First-principles data

Crystal	Space group	Case	Functional	ΔE vs. the undeformed cell [meV per atom]	σ (uniaxial, tension positive) [GPa]
Fe$_{4}$N	Pm$\bar{3}$m	+1% uniaxial strain along [001]	SevenNet-0 (machine-learned potential)	1.195	3.855